r2SCAN gives a pair of substitutional Cu and P atoms on the Mo sublattice of molybdenum (space group Im-3m) (separated by 3.29 Å, their lattice sites by 3.15 Å, 4 host atoms adjacent to both, 108-site supercell) a relaxation volume change ΔV_rel on pairing of 0.0 Å^3, a maximum displacement d_max of the host atoms of 0.06 Å, a Cu Bader charge of -0.41 e, a nearest Cu–Mo separation of 2.68 Å, a Cu off-site displacement of 0.13 Å and a P Bader charge of -1.03 e.